Calculations on tetragonal LaHfPd6 (No. 123) with r2SCAN yield an optical absorption per unit volume of a small spherical particle in water between 400 and 700 nm of 8.2 μm²/μm³ and an optical absorption per unit volume of a small spherical particle in water between 700 and 1350 nm of 2.3 μm²/μm³. Calculations on orthorhombic HoSCl (No. 59) with r2SCAN+rVV10 yield a holmium 5d occupation number per atom of 1.7, a sulfur 3p occupation number per atom of 4.7, a centre of gravity of the occupied S 3p states with respect to the top of the valence band of -1.49 eV, a chlorine 3p occupation number per atom of 5.4 and a centre of gravity of the occupied Cl 3p states with respect to the top of the valence band of -2.56 eV. Calculations on CrFeRh6 (P4/mmm) with r2SCAN yield a single-crystal elastic constant C11 of 359 GPa, a single-crystal elastic constant C12 of 183 GPa, a single-crystal elastic constant C13 of 176 GPa, a single-crystal elastic constant C33 of 358 GPa, a single-crystal elastic constant C44 of 172 GPa and a single-crystal elastic constant C66 of 177 GPa. Calculations on rhombohedral Rb2NaNp3O12 (No. 166) with r2SCAN shifted to the HSE06 gap yield a refractive index at 589 nm (E ⊥ c) of 2.27 and a refractive index n in the crystallographic c direction at λ = 589 nm of 2.00. Calculations on tetragonal Ni7SbAs2 (No. 139) with r2SCAN yield a volume per atom of 12.9 A^3/atom. With r2SCAN, we obtain for La(CN2)F (P21/m) a single-crystal elastic constant C44 of 36.0 GPa, a single-crystal elastic constant C55 of 49.1 GPa, a single-crystal elastic constant C66 of 55.2 GPa, a single-crystal elastic constant C15 of -53.8 GPa, a single-crystal elastic constant C25 of 0.1 GPa and a single-crystal elastic constant C35 of -17.1 GPa. With r2SCAN+rVV10, we obtain for monoclinic La4GeSbS2 (No. 10) a ΔHf of -1.84 eV per atom. Calculations on hexagonal FrCoCl3 (No. 194) with r2SCAN+U+rVV10 yield a cobalt 3d occupation number per atom of 7.2, a centre of gravity of the occupied Co 3d states with respect to the top of the valence band of -2.94 eV, a chlorine 3p occupation number per atom of 5.7 and a centre of gravity of the occupied Cl 3p states with respect to the top of the valence band of -1.79 eV. With r2SCAN, we obtain for the 193Ir Mössbauer resonance in orthorhombic CaIr2Al5 (No. 71) an Ir Mössbauer isomer shift with respect to iridium metal of 1.37 mm/s. Calculations on trigonal MnPt2O6 (No. 162) with HSE06 yield a calculated Eg (direct) of 1.34 eV. With r2SCAN, we obtain for hexagonal NbPtAl (No. 194) an electric field gradient Vzz at Nb of -9.07 ×10²¹ V/m², an electric field gradient asymmetry η at the niobium nucleus of 0.00, a magnitude of the Nb quadrupole coupling constant of 70.2 MHz, a Nb NQR frequency ν_NQR (highest line) of 11.7 MHz, an electric field gradient Vzz at Al of 1.94 ×10²¹ V/m² and an electric field gradient asymmetry η at the aluminum nucleus of 0.00. With r2SCAN+rVV10, we obtain for CsHgBr3 (Pm-3m) an imaginary part of the interband dielectric function at 3 eV of 2.2 and an imaginary part of the interband dielectric function at 5 eV of 1.7. Calculations on C10H10N2O4 (P-1) with r2SCAN+rVV10 shifted to the HSE06 gap yield a refractive index along a* (λ = 589 nm) of 1.50, a refractive index n in the crystallographic c direction at λ = 589 nm of 1.83 and a refractive index at 589 nm for light polarized at 14° to b of 2.00. With r2SCAN, we obtain for monoclinic CBTS (No. 5) an electric field gradient Vzz at Ba of 6.18 ×10²¹ V/m², an electric field gradient asymmetry η at the barium nucleus of 0.76, a magnitude of the Ba quadrupole coupling constant of 35.2 MHz, a Ba NQR frequency ν_NQR (highest line) of 19.3 MHz, an electric field gradient Vzz at Cu of 9.51 ×10²¹ V/m² and an electric field gradient asymmetry η at the copper nucleus of 0.50. With r2SCAN+rVV10, we obtain for the 121Sb Mössbauer spectrum of Y5PdSb2 (Pnma) a Sb isomer shift relative to InSb of 1.76 mm/s, a Mössbauer quadrupole coupling of antimony of 2.49 mm/s, an electric field gradient Vzz at Sb of -5.67 ×10²¹ V/m² and an electric field gradient asymmetry η at the antimony nucleus of 0.86. Calculations on cubic iron indium sulfide (No. 227) with r2SCAN yield a mean Bader atomic volume of iron of 14.2 Å^3, a mean Bader atomic volume of indium of 14.8 Å^3 and a mean Bader atomic volume of sulfur of 26.7 Å^3.